First-principles data

## YRu3Ga2 in P6/mmm
r²SCAN results
formation enthalpy: -0.36 eV per atom

## Pd3Pt4Sn in No. 51
r²SCAN results
formation enthalpy: -0.22 eV per atom

## TbCr2Si2 in No. 139
r²SCAN results
formation enthalpy: -0.58 eV per atom

## Na3TiV3O8 in No. 12
r²SCAN+U results
formation enthalpy: -2.54 eV per atom

## TiV2Ru5B2 in No. 127
r²SCAN results
formation enthalpy: -0.47 eV per atom

## Na8PbO6 in No. 148
r²SCAN results
formation enthalpy: -1.39 eV per atom

## Ag5BiTe4 in No. 59
r²SCAN+rVV10 results
formation enthalpy: -0.09 eV per atom

## Cs2TlYF6 in No. 225
r²SCAN results
formation enthalpy: -3.34 eV per atom